Calculated properties

amorphous In-Zn-O with In:Zn = 5:1, O atom (bonded to 3 In; 3.74 Å from the defect) at interstitial H (charge -1; as a hydroxyl; nearest metals In at 2.6 Å, In at 2.8 Å, In at 2.8 Å, In at 2.8 Å and In at 2.8 Å) by r²SCAN (remark: such values missed their lab check; a learned potential made the glass; it may ionize in a larger cell; metals trap two of the electrons, and in HSE06 such forms are almost never as stable as charge +1; includes a lasting rearrangement of the glass; the sign means little, as η is near 1) -> quadrupole coupling C_Q of ¹⁷O -2.54 MHz, field-gradient asymmetry η 0.93
non-crystalline In–Ga–Zn oxide with [In]:[Ga]:[Zn] = 1:4:1, O atom (bonded to 1 In and 2 Ga; 2.65 Å from the defect) at interstitial H (charge -1; as H on metal; nearest metals Ga at 1.8 Å, In at 1.9 Å, Ga at 2.8 Å, Ga at 3.0 Å and Zn at 3.2 Å) by HSE06 on r2SCAN geometries (remark: such values missed their lab check; a learned potential made the glass; usually not the lowest form at this charge) -> quadrupole coupling C_Q of ¹⁷O 6.22 MHz
non-crystalline In–Ga–Zn oxide with [In]:[Ga]:[Zn] = 2:1:3, O atom (bonded to 3 In and 1 Ga; 3.48 Å from the defect) at an O vacancy (charge 0; the missing O was bonded to 2 In and 1 Zn; nearest metals In at 2.0 Å, Zn at 2.3 Å, In at 2.6 Å, Zn at 2.6 Å and In at 3.0 Å) by HSE06 on r2SCAN geometries (remark: such values missed their lab check; a learned potential made the glass; it may ionize in a larger cell) -> quadrupole coupling C_Q of ¹⁷O 2.18 MHz
amorphous Ga-Zn-O with Ga:Zn = 5:1, O atom (bonded to 2 Ga and 1 Zn; 2.79 Å from the defect) at interstitial H (charge -1; as H on metal; nearest metals Ga at 1.6 Å, Ga at 2.7 Å, Ga at 3.2 Å, Ga at 3.2 Å and Zn at 3.4 Å) by r²SCAN (remark: such values missed their lab check; a learned potential made the glass; usually not the lowest form at this charge; includes a lasting rearrangement of the glass) -> quadrupole coupling C_Q of ¹⁷O 4.19 MHz, field-gradient asymmetry η 0.60
amorphous In-Zn oxide (In:Zn = 2:1), O atom (bonded to 3 In and 1 Zn; 3.95 Å from the defect) at interstitial H (charge +1; as a hydroxyl; nearest metals Zn at 2.3 Å, In at 2.6 Å, In at 2.7 Å, In at 2.7 Å and In at 2.8 Å) by HSE06 on r2SCAN geometries (remark: such values missed their lab check; a learned potential made the glass; the structure isn't a minimum in HSE06) -> quadrupole coupling C_Q of ¹⁷O 2.75 MHz
amorphous In-Ga-O with In:Ga = 2:1, O atom (neighbours Ga at 1.98 Å (which has 4 O), Ga at 2.16 Å (6 O), In at 2.19 Å (6 O), In at 2.24 Å (5 O); 2.29 Å from the defect) at an O vacancy holding one H (charge +1; as H on metal; the missing O was bonded to 1 In and 2 Ga; nearest metals Ga at 1.8 Å, Ga at 2.0 Å, In at 2.6 Å, In at 3.3 Å and In at 3.3 Å) by HSE06 on r2SCAN geometries (remark: such values missed their lab check; a learned potential made the glass) -> quadrupole coupling C_Q of ¹⁷O 1.54 MHz, field-gradient asymmetry η 0.62
a-InGaZnO4, O atom (bonded to 2 In and 1 Ga; 3.88 Å from the defect) at an O vacancy holding one H (charge -1; as H on metal; the missing O was bonded to 2 In, 1 Ga and 1 Zn; nearest metals In at 1.8 Å, Zn at 1.9 Å, Ga at 2.3 Å, In at 2.6 Å and Zn at 3.0 Å) by HSE06 on r2SCAN geometries (remark: such values missed their lab check; a learned potential made the glass; it may ionize in a larger cell; metals trap two of the electrons, and in HSE06 such forms are almost never as stable as charge +1) -> quadrupole coupling C_Q of ¹⁷O 5.53 MHz
amorphous Ga-Zn oxide (Ga:Zn = 1:1), O atom (bonded to 1 Ga and 2 Zn; 3.87 Å from the defect) at interstitial H (charge -1; as a hydroxyl; nearest metals Ga at 2.4 Å, Zn at 2.5 Å, Zn at 2.5 Å, Ga at 2.8 Å and Ga at 3.0 Å) by r²SCAN (remark: such values missed their lab check; a learned potential made the glass; metals trap two of the electrons) -> quadrupole coupling C_Q of ¹⁷O 5.37 MHz, field-gradient asymmetry η 0.38
amorphous In-Ga-O with In:Ga = 1:1, O atom (bonded to 1 In and 2 Ga; 2.97 Å from the defect) at an O vacancy holding one H (charge +1; as H on metal; the missing O was bonded to 1 In and 2 Ga; nearest metals Ga at 1.6 Å, In at 2.1 Å, Ga at 2.1 Å, In at 3.5 Å and Ga at 3.7 Å) by r²SCAN (remark: such values missed their lab check; a learned potential made the glass) -> quadrupole coupling C_Q of ¹⁷O 5.52 MHz, field-gradient asymmetry η 0.37
non-crystalline In–Ga–Zn oxide with [In]:[Ga]:[Zn] = 1:3:2, O atom (bonded to 1 Ga and 3 Zn; 3.96 Å from the defect) at an O vacancy (charge +2; the missing O was bonded to 2 Ga and 1 Zn; nearest metals Ga at 1.9 Å, Zn at 2.6 Å, Ga at 2.6 Å, Ga at 3.3 Å and Zn at 3.4 Å) by r²SCAN (remark: such values missed their lab check; a learned potential made the glass) -> quadrupole coupling C_Q of ¹⁷O 3.78 MHz, field-gradient asymmetry η 0.39
non-crystalline In–Ga–Zn oxide with [In]:[Ga]:[Zn] = 2:1:1, O atom (bonded to 3 In and 1 Zn; 2.65 Å from the defect) at an O vacancy holding one H (charge -1; as H on metal; the missing O was bonded to 1 Ga and 2 Zn; nearest metals Zn at 1.6 Å, Ga at 1.6 Å, Zn at 2.6 Å, Zn at 2.7 Å and Zn at 3.4 Å) by r²SCAN (remark: such values missed their lab check; a learned potential made the glass; it may ionize in a larger cell; metals trap two of the electrons, and in HSE06 such forms are almost never as stable as charge +1) -> quadrupole coupling C_Q of ¹⁷O 3.85 MHz, field-gradient asymmetry η 0.19
non-crystalline In–Ga–Zn oxide with [In]:[Ga]:[Zn] = 3:1:1, O atom (bonded to 2 In and 1 Ga; 3.43 Å from the defect) at interstitial H (charge +1; as a hydroxyl; nearest metals Zn at 2.4 Å, In at 2.6 Å, In at 2.7 Å, In at 2.8 Å and In at 3.4 Å) by LAK on r2SCAN geometries (remark: such values missed their lab check; a learned potential made the glass) -> quadrupole coupling C_Q of ¹⁷O 4.76 MHz
amorphous In-Ga-Zn oxide (In:Ga:Zn = 2:3:1), O atom (bonded to 1 In and 2 Ga; 3.08 Å from the defect) at an O vacancy holding one H (charge -1; as H on metal; the missing O was bonded to 1 In, 2 Ga and 1 Zn; nearest metals Ga at 1.6 Å, Ga at 1.8 Å, Zn at 2.5 Å, In at 2.8 Å and Ga at 3.3 Å) by HSE06 on r2SCAN geometries (remark: such values missed their lab check; a learned potential made the glass; metals trap two of the electrons, and in HSE06 such forms are almost never as stable as charge +1) -> quadrupole coupling C_Q of ¹⁷O 5.84 MHz
non-crystalline In–Ga–Zn oxide with [In]:[Ga]:[Zn] = 1:2:1, O atom (bonded to 2 In and 1 Ga; 2.97 Å from the defect) at interstitial H (charge -1; as a hydroxyl; nearest metals Ga at 2.4 Å, Ga at 2.5 Å, In at 3.1 Å, Ga at 3.3 Å and Ga at 3.3 Å) by LAK on r2SCAN geometries (remark: such values missed their lab check; a learned potential made the glass; metals trap two of the electrons, and in HSE06 such forms are almost never as stable as charge +1; includes a lasting rearrangement of the glass) -> quadrupole coupling C_Q of ¹⁷O 4.99 MHz
non-crystalline In–Ga–Zn oxide with [In]:[Ga]:[Zn] = 5:1:6, O atom (bonded to 1 In and 3 Zn; 3.95 Å from the defect) at an O vacancy with one H 2.1 Å away (charge -1; as H on metal; the missing O was bonded to 2 In and 2 Zn; the metals nearest to the vacant site are In at 1.4 Å, Zn at 2.2 Å, Zn at 2.6 Å, Zn at 2.7 Å and In at 2.7 Å) by HSE06 on r2SCAN geometries (remark: such values missed their lab check; a learned potential made the glass; the structure isn't a minimum in HSE06; it may ionize in a larger cell; metals trap two of the electrons, and in HSE06 such forms are almost never as stable as charge +1) -> quadrupole coupling C_Q of ¹⁷O 2.77 MHz
amorphous Ga-Zn-O with Ga:Zn = 1:5, O atom (bonded to 4 Zn; 3.03 Å from the defect) at an O vacancy (charge 0; the missing O was bonded to 1 Ga and 3 Zn; nearest metals Zn at 1.5 Å, Zn at 1.6 Å, Zn at 1.6 Å, Ga at 2.6 Å and Zn at 3.2 Å) by HSE06 on r2SCAN geometries (remark: such values missed their lab check; a learned potential made the glass) -> quadrupole coupling C_Q of ¹⁷O -1.46 MHz
a-Ga2O3, O atom (bonded to 3 Ga; 3.77 Å from the defect) at interstitial H (charge -1; as H on metal; nearest metals Ga at 1.6 Å, Ga at 2.3 Å, Ga at 3.0 Å, Ga at 3.1 Å and Ga at 3.2 Å) by r²SCAN (remark: such values missed their lab check; a learned potential made the glass; usually not the lowest form at this charge) -> quadrupole coupling C_Q of ¹⁷O 5.69 MHz, field-gradient asymmetry η 0.41
amorphous In-Ga-Zn oxide (In:Ga:Zn = 3:2:1), O atom (bonded to 3 In at 2.05 to 2.11 Å), defect-free, quenched sample 4 by LAK on r2SCAN geometries (remark: such values missed their lab check; a learned potential made the glass) -> quadrupole coupling C_Q of ¹⁷O 2.03 MHz
non-crystalline In–Ga–Zn oxide with [In]:[Ga]:[Zn] = 4:1:1, O atom (of a hydroxyl; neighbours In at 2.25 Å (which has 6 O), In at 2.36 Å (6 O), In at 2.37 Å (4 O); H at 0.999 Å; 1.0 Å from the defect) at interstitial H (charge -1; as a hydroxyl; nearest metals In at 2.6 Å, In at 2.6 Å, In at 2.7 Å, Ga at 3.1 Å and In at 3.1 Å) by r²SCAN (remark: such values missed their lab check; a learned potential made the glass; metals trap two of the electrons, and in HSE06 such forms are almost never as stable as charge +1; includes a lasting rearrangement of the glass) -> quadrupole coupling C_Q of ¹⁷O -3.94 MHz, field-gradient asymmetry η 0.81
amorphous In-Ga-O with In:Ga = 1:2, O atom (bonded to 2 In and 1 Ga; to 1 In and 2 Ga without the defect; 3.13 Å from the defect) at an O vacancy (charge +2; the missing O was bonded to 1 In and 2 Ga; nearest metals In at 2.1 Å, Ga at 2.2 Å, Ga at 2.4 Å, Ga at 3.0 Å and Ga at 3.7 Å) by LAK on r2SCAN geometries (remark: such values missed their lab check; a learned potential made the glass; includes a lasting rearrangement of the glass) -> quadrupole coupling C_Q of ¹⁷O 1.90 MHz
amorphous In-Zn oxide (In:Zn = 1:3), O atom (bonded to 2 In and 2 Zn; 2.74 Å from the defect) at an O vacancy with one H 4.1 Å away (charge -1; as H on metal; the missing O was bonded to 1 In and 3 Zn; the metals nearest to the vacant site are In at 1.4 Å, Zn at 1.8 Å, Zn at 2.1 Å, Zn at 2.7 Å and Zn at 3.3 Å) by LAK on r2SCAN geometries (remark: such values missed their lab check; a learned potential made the glass; it may ionize in a larger cell; metals trap two of the electrons, and in HSE06 such forms are almost never as stable as charge +1; the sign means little, as η is near 1) -> quadrupole coupling C_Q of ¹⁷O -1.90 MHz
amorphous In-Ga-O with In:Ga = 1:5, O atom (bonded to 3 Ga; 3.54 Å from the defect) at an O vacancy (charge +2; the missing O was bonded to 1 In and 2 Ga; nearest metals Ga at 1.7 Å, Ga at 2.3 Å, In at 2.5 Å, Ga at 3.0 Å and Ga at 3.2 Å) by LAK on r2SCAN geometries (remark: such values missed their lab check; a learned potential made the glass) -> quadrupole coupling C_Q of ¹⁷O 4.77 MHz
non-crystalline In–Ga–Zn oxide with [In]:[Ga]:[Zn] = 1:1:2, O atom (bonded to 2 Ga and 1 Zn; 3.56 Å from the defect) at an O vacancy with one H 4.8 Å away (charge -1; as H on metal; the missing O was bonded to 1 In and 2 Zn; the metals nearest to the vacant site are In at 1.4 Å, Zn at 2.0 Å, Zn at 2.5 Å, Zn at 3.1 Å and Zn at 3.3 Å) by LAK on r2SCAN geometries (remark: such values missed their lab check; a learned potential made the glass; metals trap two of the electrons, and in HSE06 such forms are almost never as stable as charge +1) -> quadrupole coupling C_Q of ¹⁷O 4.62 MHz
amorphous In-Ga-O with In:Ga = 3:1, O atom (bonded to 4 In; 3.19 Å from the defect) at an O vacancy holding one H (charge +1; as H on metal; the missing O was bonded to 3 In; nearest metals In at 2.2 Å, In at 2.5 Å, In at 2.6 Å, In at 2.8 Å and Ga at 3.0 Å) by r²SCAN (remark: such values missed their lab check; a learned potential made the glass) -> quadrupole coupling C_Q of ¹⁷O 2.89 MHz, field-gradient asymmetry η 0.38